GW (G₀W₀@LDA) predicts that As1 Mg1 Na1 (P4/nmm) (pressure: 1 GPa) has a computed lowest direct bandgap of 1.761 eV.

LDA gives Rh1 Te2 (Pa-3) a N(E) within ~0.4 eV of EF of 0.638 states/eV per atom.